Computed values

DFT (r2SCAN) gives Ru6Ga5Al (Cmmm) an average QTAIM atomic volume of Ru of 17.0 Å3, an average QTAIM atomic volume of Ga of 10.8 Å3 and an average QTAIM atomic volume of Al of 5.0 Å3. DFT (r2SCAN) predicts that GaY$_{6}$P$_{2}$Se$_{3}$ (C2/m) has an average QTAIM atomic volume of Y of 15.9 Å3, an average QTAIM atomic volume of Ga of 33.5 Å3, an average QTAIM atomic volume of P of 31.1 Å3 and an average QTAIM atomic volume of Se of 32.4 Å3. r²SCAN+rVV10 predicts that Fr1 K2 Po4 Ta1 (I-42m, #121) has an average QTAIM atomic volume of Fr of 44.2 Å3, an average QTAIM atomic volume of K of 24.8 Å3, an average QTAIM atomic volume of Ta of 20.9 Å3 and an average QTAIM atomic volume of Po of 59.1 Å3. DFT (r2SCAN) predicts that Ga$_{2}$Ag$_{2}$Mg (C2/m) has an average QTAIM atomic volume of Mg of 6.2 Å3, an average QTAIM atomic volume of Ag of 20.5 Å3 and an average QTAIM atomic volume of Ga of 20.3 Å3. DFT (r2SCAN) gives Pt$_{5}$La$_{3}$ (C2/m) an average QTAIM atomic volume of La of 20.8 Å3 and an average QTAIM atomic volume of Pt of 23.9 Å3. DFT (r2SCAN) gives K9Y3Si12O32F2 (P-1) an average QTAIM atomic volume of K of 20.3 Å3, an average QTAIM atomic volume of Y of 12.6 Å3, an average QTAIM atomic volume of Si of 2.8 Å3, an average QTAIM atomic volume of O of 17.4 Å3 and an average QTAIM atomic volume of F of 20.4 Å3. r²SCAN+rVV10 gives AcSeCl (Pnma) an average QTAIM atomic volume of Ac of 23.7 Å3, an average QTAIM atomic volume of Se of 33.9 Å3 and an average QTAIM atomic volume of Cl of 24.4 Å3. DFT (r2SCAN) predicts that Mn$_{4}$ZrCaSi$_{4}$ (P4/mmm) has an average QTAIM atomic volume of Ca of 12.3 Å3, an average QTAIM atomic volume of Zr of 14.5 Å3, an average QTAIM atomic volume of Mn of 12.9 Å3 and an average QTAIM atomic volume of Si of 18.6 Å3. DFT (r2SCAN) predicts that CuCaSrSi$_{3}$ (Fmmm) has an average QTAIM atomic volume of Sr of 18.7 Å3, an average QTAIM atomic volume of Ca of 14.6 Å3, an average QTAIM atomic volume of Cu of 19.9 Å3 and an average QTAIM atomic volume of Si of 25.2 Å3. DFT (r2SCAN) predicts that Sc6Fe2Ge (Immm) has an average QTAIM atomic volume of Sc of 15.0 Å3, an average QTAIM atomic volume of Fe of 26.8 Å3 and an average QTAIM atomic volume of Ge of 36.0 Å3. r²SCAN+rVV10 predicts that Sr6Ge2ON (Fm-3m) has an average QTAIM atomic volume of Sr of 20.4 Å3, an average QTAIM atomic volume of Ge of 51.5 Å3, an average QTAIM atomic volume of O of 16.5 Å3 and an average QTAIM atomic volume of N of 19.1 Å3. DFT (r2SCAN) predicts that Ga$_{2}$Nb$_{2}$Ti$_{3}$ (R$\bar{3}$m) has an average QTAIM atomic volume of Ti of 12.0 Å3, an average QTAIM atomic volume of Nb of 19.6 Å3 and an average QTAIM atomic volume of Ga of 20.6 Å3. DFT (r2SCAN) predicts that cubic YOF (F$\bar{4}$3m) has an average QTAIM atomic volume of Y of 12.0 Å3, an average QTAIM atomic volume of O of 15.3 Å3 and an average QTAIM atomic volume of F of 11.7 Å3. DFT (r2SCAN) gives Zn$_{4}$Au$_{4}$Mg$_{3}$ (Immm) an average QTAIM atomic volume of Mg of 6.1 Å3, an average QTAIM atomic volume of Au of 27.8 Å3 and an average QTAIM atomic volume of Zn of 16.1 Å3. r²SCAN+rVV10 gives Ba3InSb3 (Pnma) an average QTAIM atomic volume of Ba of 30.7 Å3, an average QTAIM atomic volume of In of 27.1 Å3 and an average QTAIM atomic volume of Sb of 51.3 Å3. DFT (r2SCAN) predicts that KHCO$_{2}$ (Cmcm) has an average QTAIM atomic volume of K of 19.5 Å3, an average QTAIM atomic volume of H of 6.6 Å3, an average QTAIM atomic volume of C of 6.7 Å3 and an average QTAIM atomic volume of O of 17.8 Å3. DFT (r2SCAN) gives KFr$_{4}$F$_{5}$ (I4/m) an average QTAIM atomic volume of Fr of 39.5 Å3, an average QTAIM atomic volume of K of 21.6 Å3 and an average QTAIM atomic volume of F of 18.5 Å3. r²SCAN+rVV10 gives NH$_{4}$HCO$_{2}$ (Pc) an average QTAIM atomic volume of C of 6.5 Å3, an average QTAIM atomic volume of H of 3.4 Å3, an average QTAIM atomic volume of O of 17.0 Å3 and an average QTAIM atomic volume of N of 15.6 Å3. DFT (r2SCAN) predicts that Tb3GaO6 (Cmc21) has an average QTAIM atomic volume of Tb of 13.8 Å3, an average QTAIM atomic volume of Ga of 9.3 Å3 and an average QTAIM atomic volume of O of 13.9 Å3. r²SCAN+U gives VHfMg$_{2}$O$_{6}$ (P1) an average QTAIM atomic volume of Mg of 4.7 Å3, an average QTAIM atomic volume of Hf of 10.0 Å3, an average QTAIM atomic volume of V of 7.0 Å3 and an average QTAIM atomic volume of O of 13.3 Å3. DFT (r2SCAN) gives CaPt6Al12 (R-3m) an average QTAIM atomic volume of Ca of 15.8 Å3, an average QTAIM atomic volume of Pt of 34.3 Å3 and an average QTAIM atomic volume of Al of 8.4 Å3. DFT (r2SCAN) gives CoHfSc$_{2}$ (Cmcm) an average QTAIM atomic volume of Sc of 13.1 Å3, an average QTAIM atomic volume of Hf of 27.5 Å3 and an average QTAIM atomic volume of Co of 25.7 Å3. r²SCAN+U predicts that MoInRb$_{2}$F$_{6}$ (Fm$\bar{3}$m) has an average QTAIM atomic volume of Rb of 28.7 Å3, an average QTAIM atomic volume of In of 24.3 Å3, an average QTAIM atomic volume of Mo of 12.6 Å3 and an average QTAIM atomic volume of F of 17.0 Å3. DFT (r2SCAN) gives K2Cu3MgF12 (R-3m) an average QTAIM atomic volume of K of 23.7 Å3, an average QTAIM atomic volume of Cu of 7.3 Å3, an average QTAIM atomic volume of Mg of 4.4 Å3 and an average QTAIM atomic volume of F of 14.9 Å3. DFT (r2SCAN) gives PdAcTeO$_{6}$ (P$\bar{3}$1c) an average QTAIM atomic volume of Pd of 12.9 Å3, an average QTAIM atomic volume of Ac of 22.8 Å3, an average QTAIM atomic volume of Te of 8.6 Å3 and an average QTAIM atomic volume of O of 14.6 Å3. DFT (r2SCAN) predicts that Ga$_{2}$RhLaSi (Imm2) has an average QTAIM atomic volume of La of 21.4 Å3, an average QTAIM atomic volume of Rh of 20.8 Å3, an average QTAIM atomic volume of Ga of 16.5 Å3 and an average QTAIM atomic volume of Si of 17.7 Å3. DFT (r2SCAN) gives ordered Na$_{0.5}$Li$_{1.5}$ZrS$_{3}$ (C2/m) an average QTAIM atomic volume of Na of 8.3 Å3, an average QTAIM atomic volume of Li of 3.8 Å3, an average QTAIM atomic volume of Zr of 12.6 Å3 and an average QTAIM atomic volume of S of 30.2 Å3. r²SCAN+rVV10 predicts that NaTlSr2I6 (R3) has an average QTAIM atomic volume of Na of 10.5 Å3, an average QTAIM atomic volume of Tl of 33.6 Å3, an average QTAIM atomic volume of Sr of 20.7 Å3 and an average QTAIM atomic volume of I of 57.4 Å3. r²SCAN+rVV10 gives C$_{20}$H$_{10}$Br$_{2}$N$_{2}$ (C2/c) an average QTAIM atomic volume of C of 9.9 Å3, an average QTAIM atomic volume of H of 6.4 Å3, an average QTAIM atomic volume of N of 15.2 Å3 and an average QTAIM atomic volume of Br of 36.1 Å3. r²SCAN+U gives CrZnP$_{2}$O$_{7}$ (P$\bar{1}$) an average QTAIM atomic volume of Zn of 9.1 Å3, an average QTAIM atomic volume of Cr of 11.5 Å3, an average QTAIM atomic volume of P of 2.7 Å3 and an average QTAIM atomic volume of O of 13.7 Å3. DFT (r2SCAN) predicts that Ir$_{2}$TaTiLa (I$\bar{4}$m2) has an average QTAIM atomic volume of La of 21.8 Å3, an average QTAIM atomic volume of Ti of 10.7 Å3, an average QTAIM atomic volume of Ta of 15.9 Å3 and an average QTAIM atomic volume of Ir of 27.4 Å3. r²SCAN+rVV10 gives C26H30N12O8 (P-1) an average QTAIM atomic volume of C of 8.0 Å3, an average QTAIM atomic volume of H of 4.9 Å3, an average QTAIM atomic volume of O of 17.0 Å3 and an average QTAIM atomic volume of N of 15.2 Å3.